the aqueous cleavage of the Si-O bond of SiF3-OSiH3 (a cluster model of SiO2) by acid hydrolysis with H3O⁺, 6 further explicit waters, etchant at 1 mol/L, associative path
functional: ωB97M-V/C-PCM//B3LYP-D4
remark: this method missed its lab check; probably too high, as the hydronium must stay beside the bond
Gibbs free energy of the product complex relative to the separated reactants at 25 °C: 45.5 kJ/mol

Ge–O bond cleavage in Ge(OGeH3)(OH)2-OGeH3 (a cluster model of GeO2) by HF2⁻ in aqueous solution, 3 additional explicit water molecules, 1 M etchant, associative mechanism
functional: r2SCAN-D4/SMD//B3LYP-D4
remark: this method missed its lab check
Gibbs free energy of the product complex relative to the separated reactants at 25 °C: -16.4 kJ/mol

Si–N scission reaction between F⁻ and a water-solvated silicon nitride cluster (Si(NH2)3-NH2), 2 additional explicit water molecules, 1 M etchant, associative mechanism
functional: ωB97M-V/C-PCM//B3LYP-D4
remark: this method missed its lab check
Gibbs free energy of the product complex relative to the separated reactants at 25 °C: -1.8 kJ/mol

Si–Ge bond cleavage in SiH2(GeH3)-GeH3 (a cluster model of SiGe) by HF2⁻ in aqueous solution, 4 additional explicit water molecules, 1 M etchant, associative mechanism
functional: r2SCAN-D4/SMD//B3LYP-D4
remark: this method missed its lab check
Gibbs free energy of the product complex relative to the separated reactants at 25 °C: -37.0 kJ/mol

the aqueous cleavage of the Si-O bond of Si(OH)3-OB(OH)3⁻ (a cluster model of borosilicate glass) by H2F3⁻, 3 further explicit waters, etchant at 1 mol/L, associative path
functional: ωB97M-V/C-PCM//B3LYP-D4
remark: this method missed its lab check; continuum solvation is poor at so high a charge
Gibbs free energy of the product complex relative to the separated reactants at 25 °C: -7.2 kJ/mol

aqueous cleavage of the Si-As bond of SiF3-AsH2 (a cluster model of arsenic-doped silicon) by HF, 3 additional explicit water molecules, 1 M etchant, associative mechanism
functional: ωB97M-V/C-PCM//B3LYP-D4
remark: this method missed its lab check; a structure keeps a stray imaginary mode
Gibbs free energy of the product complex relative to the separated reactants at 25 °C: -67.1 kJ/mol

Ta–O bond cleavage in TaO(OH)2-OTaO(OH)2 (a cluster model of Ta2O5) by HF2⁻ in aqueous solution, 1 explicit waters added, 1 mol/L etchant, incoming group attaches to the metal first
functional: ωB97M-V/C-PCM//B3LYP-D4
remark: this method missed its lab check; includes the metal's uptake of water; the metal may hold too few waters; with so few waters the separated reactants lie too high, so the etchant seems too reactive; forms with a further bridge, which can be much lower, were left out
Gibbs free energy of the product complex relative to the separated reactants at 25 °C: -118.2 kJ/mol

aqueous-phase scission of the Si-N linkage of the cluster SiH(OH)2-NHSiH3 (model for Si3N4) by HO2⁻, keeping the anion's O-O bond unbroken, 3 additional explicit water molecules, 1 M etchant, associative mechanism
functional: r2SCAN-D4/SMD//B3LYP-D4
remark: this method missed its lab check
Gibbs free energy of the product complex relative to the separated reactants at 25 °C: -35.5 kJ/mol

Al-F cleavage by HF(aq) in AlF2(H2O)3-F, 3 additional explicit water molecules, 1 M etchant, pathway in which the metal first binds the incoming group
functional: ωB97M-V/C-PCM//B3LYP-D4
remark: this method missed its lab check
Gibbs free energy of the product complex relative to the separated reactants at 25 °C: -6.8 kJ/mol

Si–Si bond scission in SiF3-SiF3 (Si cluster model) by aqueous HF2⁻, 3 additional explicit water molecules, 1 M etchant, associative mechanism
functional: LC-ωPBE-D3(BJ)/SMD//B3LYP-D4
remark: this method missed its lab check
Gibbs free energy of the product complex relative to the separated reactants at 25 °C: -175.6 kJ/mol

aqueous cleavage of the Si-O bond of Si(OH)3-OSO2OH (a cluster model of SiO2 in sulfuric acid) by H3PO4 with H3O⁺, 3 more waters included explicitly, 1 mol dm⁻³ etchant with its components already associated, proceeds associatively
functional: PBE0-D3(BJ)/SMD//B3LYP-D4
remark: this method missed its lab check
Gibbs free energy of the product complex relative to the separated reactants at 25 °C: -20.6 kJ/mol

Ga–P bond oxidation in Ga(OH)2(H2O)-PH2 (GaP cluster model) by aqueous H2O2, microsolvated by 2 additional H2O, c(etchant) = 1 mol/L, oxidation in multiple steps
functional: r2SCAN-D4/SMD//B3LYP-D4
remark: this method missed its lab check; includes the metal's uptake of water; the metal may hold too few waters
Gibbs free energy of the product complex relative to the separated reactants at 25 °C: -352.6 kJ/mol

breaking of the Hf-O bond by aqueous F⁻ in hafnium silicate modeled as the cluster Hf(OSiH3)2(OH)-OSiH3, 3 additional explicit water molecules, 1 M etchant, pathway in which the metal first binds the incoming group
functional: ωB97M-V/C-PCM//B3LYP-D4
remark: this method missed its lab check; includes the metal's uptake of water; the metal may hold too few waters; forms with a further bridge, which can be much lower, were left out
Gibbs free energy of the product complex relative to the separated reactants at 25 °C: -84.0 kJ/mol

aqueous-phase Si–N bond scission by F⁻/NH4⁺ in the SiN_x model cluster Si(NHSiH3)(NH2)2-NHSiH3, 3 more waters included explicitly, 1 mol dm⁻³ etchant with its components already associated, proceeds associatively
functional: ωB97M-V/C-PCM//B3LYP-D4
remark: this method missed its lab check
Gibbs free energy of the product complex relative to the separated reactants at 25 °C: -37.8 kJ/mol

the aqueous cleavage of the Si-Si bond of Si(OH)3-Si(SiH3)2GeH3 (a cluster model of SiGe) by F⁻, 3 further explicit waters, etchant at 1 mol/L, associative path
functional: PBE0-D3(BJ)/SMD//B3LYP-D4
remark: this method missed its lab check
Gibbs free energy of the product complex relative to the separated reactants at 25 °C: -51.6 kJ/mol

the aqueous cleavage of the Ge-Si bond of Ge(SiH3)(OH)2-SiH3 (a cluster model of SiGe) by OH⁻, 1 further explicit water, etchant at 1 mol/L, associative path
functional: DLPNO-CCSD(T)/CBS//B3LYP-D4 plus ωB97M-V/SMD solvation
remark: this method missed its lab check; with so few waters the separated reactants lie too high, so the etchant seems too reactive
Gibbs free energy of the product complex relative to the separated reactants at 25 °C: -36.8 kJ/mol

the aqueous cleavage of the Si-O bond of Si(OH)3-OAs(OH)2 (a cluster model of arsenic-doped oxide) by HF with HCl, 3 further explicit waters, etchant at 1 mol/L, its parts already together, associative path
functional: PBE0-D3(BJ)/SMD//B3LYP-D4
remark: this method missed its lab check
Gibbs free energy of the product complex relative to the separated reactants at 25 °C: -15.6 kJ/mol

Zr(OH)3-OZr(OH)3 + HF2⁻ + NH4⁺ reaction (aqueous, Zr-O cleavage, ZrO2 cluster model), pathway with the new ligand coordinating to the metal first, 3 additional explicit waters, preformed etchant complex at 1 mol/L
functional: LC-ωPBE-D3(BJ)/SMD//B3LYP-D4
remark: this method missed its lab check; includes the metal's uptake of water; the metal may hold too few waters; forms with a further bridge, which can be much lower, were left out
Gibbs free energy of the product complex relative to the separated reactants at 25 °C: -130.6 kJ/mol

Zr-O bond breaking by F⁻(aq) in ZrO2 modeled as a Zr(OH)3-OZr(OH)3 cluster, 2 additional explicit water molecules, 1 M etchant, pathway in which the metal first binds the incoming group
functional: ωB97M-V/SMD//B3LYP-D4
remark: this method missed its lab check; includes the metal's uptake of water; the metal may hold too few waters; forms with a further bridge, which can be much lower, were left out
Gibbs free energy of the product complex relative to the separated reactants at 25 °C: -47.0 kJ/mol

the aqueous cleavage of the Si-O bond of Si(CH3)(OH)2-OSiH3 (a cluster model of a low-k organosilicate) by H2F3⁻, 3 further explicit waters, etchant at 1 mol/L, associative path
functional: ωB97M-V/SMD//B3LYP-D4
remark: this method missed its lab check
Gibbs free energy of the product complex relative to the separated reactants at 25 °C: 11.1 kJ/mol

aqueous-phase Si–N bond scission by F⁻/NH4⁺ in the SiN_x model cluster Si(OH)3-NHSi(OH)3, 3 more waters included explicitly, 1 mol dm⁻³ etchant with its components already associated, proceeds associatively
functional: LC-ωPBE-D3(BJ)/SMD//B3LYP-D4
remark: this method missed its lab check
Gibbs free energy of the product complex relative to the separated reactants at 25 °C: -15.4 kJ/mol

the aqueous cleavage of the Si-O bond of SiF3-OSi(OH)3 (a cluster model of SiO2) by H3PO4 with H3O⁺, 3 further explicit waters, etchant at 1 mol/L, its parts already together, associative path
functional: PBE0-D3(BJ)/SMD//B3LYP-D4
remark: this method missed its lab check
Gibbs free energy of the product complex relative to the separated reactants at 25 °C: 31.5 kJ/mol

aqueous Si–N hydrolysis of the Si(NH2)2(OH)-NHSiH3 cluster model of SiN_x with water as the attacking species, cluster-continuum, 1 added explicit waters, pure H2O, addition–elimination via an adduct
functional: ωB97M-V/SMD//B3LYP-D4
remark: this method missed its lab check
Gibbs free energy of the product complex relative to the separated reactants at 25 °C: -32.5 kJ/mol

Si–O bond cleavage in SiF3-OSi(OH)3 (a cluster model of SiO2) by OH⁻ in aqueous solution, etchant 1 mol dm⁻³, 1 additional explicit solvent water, associative mechanism
functional: LC-ωPBE-D3(BJ)/SMD//B3LYP-D4
remark: this method missed its lab check; with so few waters the separated reactants lie too high, so the etchant seems too reactive
Gibbs free energy of the product complex relative to the separated reactants at 25 °C: -106.1 kJ/mol